zincblende Ge0.5Si0.5 [F-43m, #216], indium-for-germanium substitution | hybrid DFT (HSE06) | d_min(In–Si), q = 0: 2.49 Å | displacement of In from the lattice site in charge state 0: 0.03 Å | d_min(In–Si), q = -1: 2.48 Å | displacement of In from the lattice site in charge state -1: 0.00 Å